Simulation summary

formula & case & method & remark & parent bulk phase energy with the monoclinic (P21/c) bulk set to zero [meV per cation] \\
\hline
vacuum-separated ZrO₂ (111) slab containing 5 cation planes and constructed from the non-centrosymmetric orthorhombic structure (space group Pca2_1) & polar axis ∥ c, 1 (3 O → 2 N)/46 Å² per face & PBEsol on r2SCAN+rVV10 geometries & not checked against measurements & 52.3 \\
slab model of the monoclinic Hf₀.₅Zr₀.₅O₂ (001) surface (P21/c, free-standing, 2 cation layers) & Hf and Zr ordered on alternating planes, unpassivated & r2SCAN+rVV10 & not checked against measurements & 0.4 \\
isolated slab with 7 metal-atom layers built from bulk P42/nmc HfO₂ in the (110) orientation & indices based on a 3.6 × 3.6 × 5.2 Å unit cell, bare surfaces, symmetry preserved & HSE06 on r2SCAN+rVV10 geometries & not checked against measurements & 154.7 \\